Computed values

When Zn2CdSTe2 [I-4m2, no. 119] is calculated with DD-r2SCANH, the calculated E_g is 2.03 eV.
We ran TASK on AuK4Br2Cl [P2/m, no. 10] (with the lattice vectors of Rb4AuBr2Cl) and found that its calculated E_g is 5.43 eV.
We ran HSE06+D3 on AlGaS2 [P-6m2, no. 187] and found that its calculated E_g is 2.34 eV.
When SbB3P2As2 [P3m1, no. 156] is calculated with DFT (LDA), the calculated E_g is 0.00 eV.
We ran GAM on V [Fm-3m] and found that its calculated E_g is 0.00 eV. As measured, V (Im-3m) has a band gap of 0 eV (a metal, no gap).
We ran PBEsol+D3(BJ) on InGa2BSb3P [Cm] (+1% biaxial strain in the (010) plane) and found that its calculated E_g is 0.00 eV.
When ZnRbP [P-6m2, no. 187] is calculated with DFT (LDA), the calculated E_g is 0.66 eV.
When MoPt [P4/mmm] is calculated with HISS, the calculated E_g is 0.00 eV.
When As2SiO5 [Cmc21, no. 36] is calculated with DFT-HSE06 (remark: doubtful: this method may have relaxed the cell to another structure than the given one), the calculated E_g is 4.84 eV.
When AgBaSi2P3 [P21/m, no. 11] is calculated with HSEsol, the calculated E_g is 1.46 eV.
When Al2BAs3 [I-4m2, no. 119] (pressure: 8 GPa) is calculated with r2SCANh, the calculated E_g is 1.50 eV.
We ran GW (G₀W₀@PBEsol) on Ba4Ge3O10 [I4/mmm, no. 139] and found that its calculated E_g is 1.80 eV.
When ZnMg3O4 [P-6m2, no. 187] (uniaxially strained by +1% along [11-20]) is calculated with DFT-HSE06, the calculated E_g is 4.11 eV.
We ran mBEEF on Sc2N [R-3m, no. 166] and found that its calculated E_g is 0.00 eV.
When GaMg2CsSe4 [I-42m, no. 121] is calculated with DD-r2SCANH, the calculated E_g is 2.92 eV.
When WMnB4 [Immm, no. 71] is calculated with PBEsol+DMFT, the calculated E_g is 0.00 eV.